intermetallic CrZn₁₂ (#139) / r2SCAN meta-GGA / resistivity times mean free path along worst axis: 17.9 ×10⁻¹⁶ Ω m² / spin polarisation of current: -17 %
intermetallic VMn₁₁Ga₂Al₂ (#166) / r2SCAN meta-GGA / volume: 14 Å³/atom